Computed values

Ba3Br4Cl4 [C2/m, monoclinic] was studied in r²SCAN+rVV10, where its ΔEf equals -2.30 eV atom⁻¹. Within HSE06, BaSrBe4P4 [P4/mmm, tetragonal] is found to have a theoretical direct gap Eg^dir of 0.86 eV.